First-principles data

With GFN1-xTB (tight binding), we obtain for cubic Co3NiSi8 in Pm-3m, cubic an average volume per atom of 13.9 A^3/atom.

Calculations on WMo in Pmm2 with r2SCAN meta-GGA yield an average DOS within approximately ±0.2 eV of the Fermi level of 0.484 states/eV per atom.

With PET-OMAD-S (machine-learned potential), we obtain for orthorhombic TiTaNb2 in Pmmm, orthorhombic (remark: without LO-TO splitting) a highest-frequency Γ mode without LO–TO splitting of 217 cm⁻¹.

Calculations on tetragonal RbCdSb in P4/nmm, tetragonal (+2.4% biaxial strain parallel to (001)) with optB88-vdW (remark: without LO-TO splitting) yield a highest-frequency Γ mode without LO–TO splitting of 129 cm⁻¹.

Measurements on Ni3Fe (Cu3Au type, Pm-3m) find a saturation moment per atom of 1.2 μB (0 K, ordered state). With DFT (PBE), we obtain for cubic Ni3Fe in Fm-3m, cubic a net spin moment of 1.09 μB per atom.

Calculations on tetragonal Ba2SrZr3O9 in P4/mmm, tetragonal with SevenNet-l3i5+D3(BJ) (machine-learned potential) yield an average volume per atom of 14.9 A^3/atom.

With SevenNet-0 (machine-learned potential), we obtain for orthorhombic BaY2FeO5 in Immm, orthorhombic a lowest ω_opt(Γ) (< 0 if imaginary) of 38.29 cm⁻¹.

With SCAN, we obtain for rhombohedral RuNiGe4 in R-3m, rhombohedral an average DOS within approximately ±0.2 eV of the Fermi level of 0.448 states/eV per atom.